Simulation summary

When a Hf atom (bonded to 4 N, and to Mo of the surface) of intact adsorbed Hf(NMe2)4 on bare Mo(110) (coverage 0.89 per nm²) is calculated with PBEsol ΔSCF on r²SCAN+rVV10 geometries (remark: not checked against measurements; less sure for a transition metal in a compound), the core-level Hf 4f7/2 binding-energy shift (relative to Hf bonded to 4 N in gaseous Hf(NMe2)4, after adding the adsorbate-free surface's work function) is -0.28 eV.